First-principles data

formula; system; method; remark; result
O vacancy with added 2 H near the interface of amorphous Al2O3 on SnO(001); at a depth of 2.7 Å in the SnO from interface 1; r2SCAN+rVV10; "one site in one model; not checked against measurements"; binding energy of 2 H relative to free atoms (positive = bound), in charge state 0 before and after 4.59 eV
O vacancy with 2 added H atoms near the amorphous La2O3/amorphous HfO2 interface; 0.5 Å from interface 1 on the amorphous HfO2 side; DFT-r2SCAN; "one site in one model; its depth differs with its charge; not checked against measurements"; binding energy of 2 H relative to free atoms (positive = bound), in charge state +1 before and after 4.82 eV